{"compound": "cubic LaAlO3", "space_group": "Pm-3m", "method": "r2SCAN meta-GGA", "remark": "doubtful: it includes the strain energy of another functional's geometry", "total energy with respect to the Imma structure [meV per atom]": 1.28}